Simulation summary

According to r²SCAN+rVV10 and r²SCAN, Mg2Cd2Te3Se (C2) (remark: signs depend on the cell's orientation) has a piezoelectric strain coefficient d14 of 3.6 pC/N, a piezoelectric strain coefficient d16 of -5.4 pC/N, a piezoelectric strain coefficient d21 of -3.5 pC/N, a piezoelectric strain coefficient d22 of 0.6 pC/N, a piezoelectric strain coefficient d23 of 2.5 pC/N and a piezoelectric strain coefficient d25 of 4.6 pC/N.
According to DFT-r2SCAN, chalcopyrite InGaP2 (remark: signs depend on the cell's orientation) has a nonlinear optical coefficient d14 of 59.0 pm/V.
According to DFT-r2SCAN, MgZn2(AsO4)2 (P21/c) has a static k value of 7.5.
According to DFT-r2SCAN, Ti2MnPt (P4/mmm) has an electron-phonon resistivity at 300 K of 26.0 μΩ cm.
At the HSE06 with spin–orbit coupling level, yttrium(III) sulfide (Pnma) shows an intrinsic σ/τ along the a axis at 900 K of 0.00051 ×10¹⁸ per Ω m s, a b-axis electrical conductivity per relaxation time σ/τ of the undoped material at 900 K of 0.00070 ×10¹⁸ per Ω m s and an undoped electrical conductivity over relaxation time along the c axis at 900 K of 0.00064 ×10¹⁸ per Ω m s.
At the r²SCAN with spin–orbit coupling level, Ba3SbBO3 (P63/mmc) shows a ratio of electrical conductivity to relaxation time at 900 K without doping of 0.00015 ×10¹⁸ per Ω m s.
According to DFT-HSE06, MgAgAs-type ErPtSb has an undoped Seebeck coefficient at 600 K in the density-of-states scattering model of -445 μV/K and an undoped Seebeck coefficient at 900 K in the density-of-states scattering model of -143 μV/K.
At the r²SCAN+U level, V2(PO4)3 (P-1) shows a mean V on-site force constant of 450 N/m, a mean P on-site force constant of 922 N/m and a mean O on-site force constant of 349 N/m.
At the DFT-r2SCAN level, BaBi2F12 (P1) (remark: signs depend on the cell's orientation) shows a nonlinear optical coefficient d33 of 1.13 pm/V, a nonlinear optical coefficient d32 of 0.82 pm/V, a nonlinear optical coefficient d31 of 0.65 pm/V, a nonlinear optical coefficient d22 of 0.51 pm/V, a nonlinear optical coefficient d11 of -0.31 pm/V and a nonlinear optical coefficient d23 of 0.31 pm/V.
According to DFT-r2SCAN, IrPdB (Fdd2) has an Ir-projected mean phonon frequency of 149 1/cm, a Pd-projected mean phonon frequency of 138 1/cm and a B-projected mean phonon frequency of 488 1/cm.
According to r²SCAN+rVV10, Bi2MnTe4 (R-3m) has a compressive thermal stress along a per unit temperature rise in a fixed cell at 300 K of 1.6 MPa/K, a thermal pressure coefficient along the b axis at 300 K of 1.6 MPa/K and a thermal pressure coefficient along the c axis at 300 K of 1.1 MPa/K.
At the r²SCAN+rVV10 level, 2H-molybdenum disulphide (temp. 600 K) shows a median v_g (heat carriers, lowest-κ direction) of 1.3 km s⁻¹ and a median lifetime of heat-carrying phonons along the direction of lowest thermal conductivity of 22 ps.
At the r²SCAN with spin–orbit coupling level, mobile electrons in GaGeSe (R-3m) (remark: The undoped crystal's own electrons and holes change the coefficient by 10 μV/K or more up to 10¹⁸ per cm³ at 900 K, and the second set's often at heavier doping and lower temperature too. Those values hang on the gap, and on giving electrons and holes the same relaxation time. r2SCAN usually makes a gap too narrow. HSE06 gives these bands a gap of 0.98 eV) shows a thermoelectric power at 600 K and a carrier density of 1e+18 cm⁻³ of -310 μV/K, a thermoelectric power at 600 K and a carrier density of 1e+19 cm⁻³ of -147 μV/K and a thermoelectric power at 600 K and a carrier density of 1e+20 cm⁻³ of -123 μV/K.
According to DFT-r2SCAN, BiAlTeO6 (P312) (temp. 600 K) has a single-grain lattice thermal conductivity κ_l (a axis, 100 nm grain) of 3.1 W m-1 K-1, a κ_L along b in a single 100 nm grain of 3.1 W m-1 K-1 and a phonon thermal conductivity in the c direction inside one 100 nm grain of 2.3 W m-1 K-1.
According to DFT-r2SCAN, strontium orthogermanate (Fddd) (remark: without LO-TO splitting) has a highest phonon wavenumber at q = 0 (without LO–TO splitting) of 746 1/cm.
At the DFT-HSE06 level, Ba5Re3O15Cl (P63cm) shows a high-frequency relative permittivity of 3.45, a refractive index of 1.86, a birefringence of 0.058, an optical reflectivity at photon energies below E_g of 0.090 and an α_el of 43.7 Å³ per formula unit.
According to r²SCAN and r²SCAN+rVV10, RbAl(NH2)4 (P4/n) has a static k value of 6.9.
According to HSE06 with spin–orbit coupling, mobile electrons in SrSn2F6 (C2/c) has a thermoelectric power at 900 K and a carrier density of 1e+18 cm⁻³ of -736 μV/K, a thermoelectric power at 900 K and a carrier density of 1e+19 cm⁻³ of -537 μV/K, a thermoelectric power at 900 K and a carrier density of 1e+20 cm⁻³ of -340 μV/K and a thermoelectric power at 900 K and a carrier density of 1e+21 cm⁻³ of -146 μV/K.
At the r²SCAN+rVV10 level, NH4Gd(C2O4)2·H2O (P2/c) shows a slope of ω(P) for the highest-energy phonon of -36.1 cm-1/GPa, a mode Grüneisen parameter of the highest-frequency phonon of -0.30 and a B of 29 GPa.
According to DFT-r2SCAN, Ta4Fe2N (Fd-3m) has a mean Ta on-site force constant of 254 N/m, a mean Fe on-site force constant of 176 N/m and a mean N on-site force constant of 252 N/m.
At the r²SCAN+rVV10 level, Sc2Te3 (R-3) shows a Sc RMS displacement per axis at 0 K of 0.049 angstrom and a Te RMS displacement per axis at 0 K of 0.039 angstrom.
At the DFT-r2SCAN level, chalcopyrite GaAlAs2 (I-42d) shows a Ga-projected mean phonon frequency of 174 1/cm, an Al-projected mean phonon frequency of 305 1/cm and an As-projected mean phonon frequency of 182 1/cm.
At the DFT-r2SCAN level, Bi14O16(SeO4)5 (C2) shows a static k value of 34.4.
According to DFT-r2SCAN, HgMoO4 (C2/c) has a slope of ω(P) for the highest-energy phonon of -1.9 cm-1/GPa, a mode Grüneisen parameter of the highest-frequency phonon of -0.12, a min. Grüneisen γ (modes ≥ 50 cm-1) of -0.2 and a B of 56 GPa.
At the r²SCAN+rVV10 level, CaCuBi (P63/mmc) shows a B of 48 GPa.
According to DFT-r2SCAN, Pd5SnSi (P4/mmm) has an energy of the highest-frequency phonon mode of 44 meV.
At the DFT-r2SCAN level, SrCaZnAsP (Cmc21) shows a ⟨ħω_LO⟩ of 30 meV.
According to HSE06 with spin–orbit coupling, SrBiO3 (P21/c) has an intrinsic carrier conc. (T = 600 K) of 3.1e+15 cm⁻³ and an intrinsic carrier conc. (T = 900 K) of 1.8e+17 cm⁻³.
According to r²SCAN with spin–orbit coupling, BaMg4Ge3 (P4/mmm) (remark: The undoped crystal's own electrons and holes change the coefficient by 10 μV/K or more up to 10²⁰ per cm³ at 300 K, up to 10²¹ at 600 K and up to 10²¹ at 900 K, and the second set's often at heavier doping and lower temperature too. Those values hang on the overlap, and on giving electrons and holes the same relaxation time. r2SCAN can close a real gap. HSE06 gives these bands no gap) has an undoped Seebeck coefficient at 300 K in the density-of-states scattering model of -28 μV/K, an undoped Seebeck coefficient at 600 K in the density-of-states scattering model of -48 μV/K and an undoped Seebeck coefficient at 900 K in the density-of-states scattering model of -50 μV/K.
According to r²SCAN with spin–orbit coupling, mobile electrons in TaCoGe (Pnma) (remark: The undoped crystal's own electrons and holes change the coefficient by 10 μV/K or more up to 10²¹ per cm³ at 300 K, up to 10²¹ at 600 K and up to 10²¹ at 900 K, and the second set's often at heavier doping and lower temperature too. Those values, of which some even have their sign reversed, hang on the overlap, and on giving electrons and holes the same relaxation time. HSE06 gives these bands no gap) has a thermoelectric power at 300 K and a carrier density of 1e+18 cm⁻³ of 5 μV/K, a thermoelectric power at 300 K and a carrier density of 1e+19 cm⁻³ of 5 μV/K, a thermoelectric power at 300 K and a carrier density of 1e+20 cm⁻³ of 1 μV/K and a thermoelectric power at 300 K and a carrier density of 1e+21 cm⁻³ of -31 μV/K.
At the DFT-r2SCAN level, tetragonal CsN3 (I4/mcm) shows a frequency of the highest polar LO mode of 2143 1/cm.
At the r²SCAN+U+rVV10 level, titanium(III) chloride (C2/c) (temp. 600 K) shows a phonon frequency below which 50% of the heat is carried for a grain size of 100 nm of 56 1/cm and a phonon frequency below which 90% of the heat is carried for a grain size of 100 nm of 145 1/cm.